Computed values

With PBEsol, we obtain for O2 Ti1 in P4₂/mnm, no. 136 (rutile-type, [001] shear of (010) planes, otherwise stress-free) (remark: the same calculation in r2SCAN missed its lab check; in r2SCAN an instability sets in before the peak) an ideal shear strength (ISS) taken as the first peak in true stress of 27.8 GPa.
Calculations on an ordered alloy with Zn substituting for 1 of 16 Ge atoms in Ge in Fd-3m, no. 227 (charge-neutral Ge₁₅Zn cell with F-43m symmetry, sheared on the (111) plane in the [11-2] direction, remaining stresses relaxed to zero) with RPBE (remark: not checked against measurements; earlier instabilities weren't tested) yield an ideal shear strength (ISS) taken as the first peak in true stress of 4.47 GPa, an engineering shear strain at peak shear stress of 28 % and a relative change in ideal shear strength τ_max vs. the pure host of -9.5 %.
Calculations on Ni in Fm-3m, no. 225 (pure shear stress on the (111) plane in the [-1-12] direction) with RPBE (remark: the same calculation in PBEsol missed its lab check; in PBEsol an instability sets in before the peak) yield an ideal shear strength (ISS) taken as the first peak in true stress of 15.2 GPa.
Calculations on AlAs in F-43m (in shear on (110) along [1-10], other stresses relaxed) with HSE06 on r²SCAN geometries (remark: the same calculation in r2SCAN missed its lab check; a rough estimate, from a coarse k-mesh; another distortion may set in much earlier) yield a theoretical strength in shear τth (estimated at the strain of the r²SCAN stress peak) of 7.97 GPa.